(0 0 1)-oriented CdSe surface in No. 129 | r2SCAN+rVV10 | specific surface energy 0.24 J/m²
(0 1 0)-oriented ThReB4 surface in No. 65 | r2SCAN+rVV10 | specific surface energy 2.68 J/m²
Sb2TeS2 in R3m, (01-18) surface | r2SCAN+rVV10 | specific surface energy 0.29 J/m²
Ta6ReAu in Pm-3, (110) surface | r2SCAN+rVV10 | specific surface energy 3.49 J/m²
(1 0 0)-oriented LiScCuAl surface in No. 216 | r²SCAN | specific surface energy 1.55 J/m²
SrPd2Zn2 in I4/mmm, (102) surface | r²SCAN | specific surface energy 1.00 J/m²
(0 0 1)-oriented Ag2In2SeS3 surface in No. 5 | r2SCAN+rVV10 | specific surface energy 0.52 J/m²
(1 3 0)-oriented ScGe2 surface in No. 63 | PBEsol | specific surface energy 1.24 J/m²
(SF6)(SeF6)7 in R-3, (11-23) surface | r2SCAN+rVV10 | specific surface energy 0.12 J/m²
Ni3Se8 in R-3, (02-21) surface | r2SCAN+rVV10 | specific surface energy 0.67 J/m²
Hf2Ir in Pnma, (210) surface | r²SCAN | specific surface energy 2.04 J/m²
(1 0 2)-oriented Co2Si-type Sr2Ge surface | r²SCAN | specific surface energy 0.68 J/m²
(1 0 1)-oriented Ag16ScGa7B8Se32 surface in No. 82 | r²SCAN | specific surface energy 0.28 J/m²
(0 0 1)-oriented Y2IrGe surface in No. 38 | r²SCAN | specific surface energy 1.03 J/m²
(1 1 0)-oriented CdBeS2 surface in No. 33 | r²SCAN | specific surface energy 0.48 J/m²
Cs3GeTe3 in C2/c, (201) surface | r2SCAN+rVV10 | specific surface energy 0.34 J/m²
(1 0 0)-oriented TbMnO4 surface in No. 141 | r2SCAN+U | specific surface energy 0.61 J/m²
(1 0 0)-oriented InGaAl2O6 surface in No. 8 | r²SCAN | specific surface energy 0.67 J/m²
ZnAl2S4 in I-4, (100) surface | r²SCAN | specific surface energy 0.69 J/m²
(10-14)-oriented Mg3MoO6 surface in No. 146 | r²SCAN (remark: may be polar) | specific surface energy 1.18 J/m²
(0 1 0)-oriented Na2ZnGeO4 surface in No. 7 | r2SCAN+rVV10 | specific surface energy 0.74 J/m²
(1 1 -1)-oriented BaCuBr3 surface in No. 14 | r2SCAN+rVV10 | specific surface energy 0.35 J/m²
(0001)-oriented Ca3Pd7B2 surface in No. 166 | r²SCAN | specific surface energy 1.20 J/m²
SnSe3 in P21/m, (10-3) surface | r2SCAN+rVV10 | specific surface energy 0.27 J/m²